Computed values

With HSE06@PBE, we obtain for Ag2TaNbO6 [R3] (-2% biaxial strain in the (0001) plane) a calculated bandgap energy of 3.74 eV.
With GGA-PBEsol, we obtain for AuAg₃ [Cmmm] (applied [010]–[100] shear of +2.4%) a density of states N(E) averaged over approximately EF ± 0.2 eV of 0.276 states/eV per atom.